1. scheelite-type ScVO4 in I41/a, -0.8% uniaxial strain along [110]: PET-OMat-S (machine-learned potential) energy relative to the unstrained structure 0.076 meV atom⁻¹, uniaxial stress σ (positive in tension) -0.295 GPa
2. monoclinic Fe10CoPd in #12, +2% [010] uniaxial strain: HSE06 magnetic moment 2.60 μB/atom
3. orthorhombic Ti2Ni3 in #63: SG4 mean atomic volume 12.4 A^3/atom
4. trigonal ordered Ge0.5Sn0.5STe in #164: r2SCAN+rVV10 density 5.682 g cm⁻³, average nearest-neighbor distance ⟨dNN⟩ 2.724 angstrom, a 3.672 angstrom, cell length c 12.78 angstrom, ⟨d⟩ from the Ge site to its 6 NNs 2.506 angstrom
5. monoclinic PbSnO3 in #12: rev-vdW-DF2 median ħω of optical transitions 5.986 eV, relative energy vs. the Fd-3m polymorph -83.03 meV atom⁻¹
6. monoclinic SrAg2GeS3Se in #3: r2SCAN mean atomic volume 23.4 A^3/atom
7. NiZnSi6N6 in Fm-3m: vdW-DF2 calculated smallest direct gap 0.521 eV
8. tetragonal KLaSn2O6 in #123: PBEsol (remark: doubtful) hole effective mass mh* harmonically averaged over directions 1.864 m₀
9. trigonal LaPtSbO6 in #163: r2SCAN (remark: doubtful) hole effective mass mh* harmonically averaged over directions 2.847 m₀
10. tetragonal HfIrSi5 in #123, keeping the HfIrGa5 lattice: r2SCAN density of electronic states g(E) within roughly 0.2 eV on either side of the Fermi level 0.614 states/eV per atom
11. Nb4Ni3 in P6/mmm, on the lattice of Nb4Au3: PBEsol c33 225.4 GPa, c44 51.48 GPa, Voigt-Reuss-Hill Poisson ratio ν_VRH 0.189, polycrystalline longitudinal sound velocity 4.662 km/s, aggregate shear-wave velocity VS 2.888 km/s, Debye temperature ΘD from the average sound velocity 365.6 K
12. monoclinic C6H2Cl2O4 in #14, under 1.5 GPa: PET-OMat-S+D3(BJ) (machine-learned potential) (remark: without LO-TO splitting) top zone-centre optical mode 2853 cm-1
13. tetragonal RuTiTaO6 in #102, -1.5% (001) biaxial strain: PBEsol density of electronic states g(E) within roughly 0.4 eV on either side of the Fermi level 0.359 states/eV per atom, spin polarisation in the vicinity of the Fermi level -50.06 %, maximum site-projected spin moment 0.744 μ_B, energy relative to the unstrained structure 5.747 meV atom⁻¹, average in-plane stress (tensile positive) -5.300 GPa
14. tetragonal Ta2Cr in #139: HSE06 c44 -10.69 GPa
15. orthorhombic C13H9NSe in #19: HISS calculated band gap 3.48 eV
16. Sr3Mg2Ag2Bi4 in P-3m1, -2.4% biaxial strain in the (0001) plane: vdW-DF2 energy relative to the unstrained structure 10.01 meV atom⁻¹, average in-plane stress (tensile positive) -2.062 GPa